First-principles data

InGaZnO₄ in a low-density amorphous state at 5.53 g/cm³, Zn atom (bonded to 4 O; 3.63 Å from the defect) at interstitial H (charge +1; as a hydroxyl; nearest metals Ga at 2.4 Å, In at 2.7 Å, Ga at 2.8 Å, Zn at 2.9 Å and In at 3.5 Å) by r2SCAN (remark: not checked against measurements; a learned potential made the glass; without the cell's charged background, about 0.2 eV higher per unit of positive charge; with the core hole its sign may differ) → Zn 1s binding energy shift without final-state effects, relative to the Zn average in the defect-free film -0.07 eV, initial-state Zn 1s core-level shift (CLS) from the same atom's binding energy in the pristine structure -0.21 eV